Calculated properties

formula & theory & remark & ΔE_O [eV] \\
\hline
Rh(111) at 250 °C and 100 Pa & PBE & counted from water less hydrogen & 0.68 \\
osmium (0001) facet at a temperature of 25 °C, a pressure of 1 Pa and a strain of +1% & RPBE & counted from water less hydrogen & -0.11 \\
Os/Ru(0001) under +1.5% strain at 275 °C and 10000 Pa & PBE & counted from water less hydrogen & -0.23 \\
Os$_{3}$Au/Os(0001) surface at 1000 Pa and 275 °C & RPBE & counted from water less hydrogen & -0.30 \\